## hydrolysis of the Si–Cl bond in Si(SiH3)3–Cl (a cluster model of halogen-etched silicon) in aqueous solution, 2 further explicit waters, in pure water, associative path
B3LYP-D4/C-PCM results
remark: this method missed its lab check
free energy rise between the two structures that determine the ωB97M-V barrier (25 °C): 40.4 kJ mol⁻¹